First-principles data

rVV10 run on Mo₂WSe₂Te₄ (P3m1, No. 156), sulfur-on-tellurium substitution (site 2 of 4), site fraction 1/28 finished: substitutional energy = -1.23 eV
optB88-vdW run on TaSiTe (P4/nmm), I substituting for Te, 1 in 8 finished: substitutional energy = 0.33 eV
optB88-vdW run on tin bismuth selenide Sn₅BiSe₆ (C2/m, No. 12), aluminum-on-tin substitution (site 3 of 3), site fraction 1/20 (remark: doubtful: it includes the strain energy of another functional's geometry) finished: substitutional energy = 0.12 eV
HSE06 run on Ru₄GeSi₃ (P4/mmm, No. 123), gallium-on-germanium substitution, site fraction 1/4 (remark: doubtful) finished: substitutional energy = -0.55 eV
PBEsol run on CaZnHf2N4 (Cmcm), Sc substituting for Ca, 1 in 4 finished: substitutional energy = -0.33 eV
r2SCAN run on copper tin sulfide CuSn₂S₄ (I4₁/amd, No. 141), zinc-on-copper substitution, site fraction 1/4 (remark: doubtful: it includes the strain energy of another functional's geometry) finished: substitutional energy = -0.24 eV
PBEsol run on Ta3B2 (P4/mbm), V substituting for Ta (12-fold site), 1 in 18 finished: substitutional energy = -0.19 eV
r2SCAN+D3(BJ)-ATM run on rhombohedral perovskite CuLaO₃, chlorine-on-oxygen substitution, site fraction 1/24 (remark: doubtful) finished: substitutional energy = 2.14 eV